We ran transition-state theory on PBEsol on a single Cr adatom on Pd(100) (remark: the same calculation in r2SCAN+rVV10 missed its lab check on barriers; the prefactor is assumed, and may be tenfold off) and found that its Γ$_{ex}$ per path for adatom exchange with a surface atom at 25 °C is 2.7e+06 s⁻¹, its Γ$_{ex}$ per path for adatom exchange with a surface atom at 100 °C is 4.8e+07 s⁻¹, its Γ$_{ex}$ per path for adatom exchange with a surface atom at 250 °C is 1.3e+09 s⁻¹ and its Γ$_{ex}$ per path for adatom exchange with a surface atom at 400 °C is 7.7e+09 s⁻¹.